r2SCAN+U and HSE06 predicts that Ti$_{2}$V$_{4}$O$_{9}$ (P$\bar{3}$c1) has a static dielectric constant κ of 22. DFT (r2SCAN) predicts that K$_{3}$Ta$_{3}$O$_{6}$(BO$_{3}$)$_{2}$ (P$\bar{6}$2m) has a static dielectric constant κ of 41. r2SCAN and r2SCAN+rVV10 gives BaAu$_{2}$GeSe$_{2}$S$_{2}$ (C2) a static dielectric constant κ of 13. r2SCAN+U and HSE06 gives Li$_{8}$CoO$_{6}$ (P6$_{3}$cm) a static dielectric constant κ of 8. r2SCAN and r2SCAN+rVV10 predicts that NbSe$_{2}$Cl$_{2}$ (P$\bar{1}$) has a static dielectric constant κ of 7. r2SCAN and HSE06 gives α-Gd$_{2}$NCl$_{3}$ a static dielectric constant κ of 12. r2SCAN+rVV10 and HSE06 gives C6H8MnN8O4 (Pnnm) (remark: has imaginary modes) a static dielectric constant κ of 4. r2SCAN+U and HSE06 predicts that orthorhombic La2CoO4 (Cmce) has a static dielectric constant κ of 37. DFT (r2SCAN) predicts that Ba$_{4}$MgGe$_{2}$N$_{6}$ (Fddd) has a static dielectric constant κ of 31. DFT (r2SCAN) predicts that KAg2PS4 (I-42m) has a static dielectric constant κ of 9. r2SCAN and r2SCAN+rVV10 predicts that Bi3InSe6 (R3m) has a static dielectric constant κ of 50. DFT (r2SCAN) predicts that Ba2Cu3VS6 (C2/c) has a static dielectric constant κ of 18. r2SCAN+U+rVV10 and HSE06 predicts that VOBr (Pmmn) has a static dielectric constant κ of 8. r2SCAN+rVV10 and HSE06 gives RbGdS$_{2}$ (R$\bar{3}$m) a static dielectric constant κ of 11. DFT (r2SCAN) predicts that Mg$_{2}$TiSnO$_{6}$ (R3) has a static dielectric constant κ of 17. DFT (r2SCAN) predicts that Sr4Sb6O19 (I23) has a static dielectric constant κ of 11.